r2SCAN+rVV10 run on Bi24Sb7Se48Zr [P1, #1] finished: mass density = 7.00 g/cm^3, formation energy ΔEcp relative to the most competing phases = 42 meV/atom, cohesive energy (E_coh) = 3.11 eV per atom, DOS at EF = 0.11 per eV per atom
r2SCANh run on O32Si7Zn16Zr [I-4, #82] finished: magnetization M = 0.00 μB/atom
r2SCAN run on KO4SrV [Pnma, #62] finished: magnetization M = 0.00 μB/atom
r2SCAN run on BeBr32Cd7In16(2 2 -1) slab [C2/m, #12] (remark: perhaps lowered by a distortion) finished: γ_surf = 0.08 J/m²
r2SCAN run on Cu16Fe8IrSe32Si7 [C2, #5] finished: maximum atomic magnetic moment μ_max = 3.28 μB, Js = 0.00 T, ferromagnetic stabilization energy relative to the lowest competing magnetic order = -10 meV per magnetic atom
r2SCAN+rVV10 run on SrAg2Bi2 [P4/nmm], (111) surface finished: γ_surf = 0.66 J/m²
r2SCAN+rVV10 run on Ba3PSb [P2_1/c, #14] finished: computed band-gap energy = 0.93 eV
r2SCAN run on La3BiO7 [Cmcm] finished: heat of formation = -2.92 eV per atom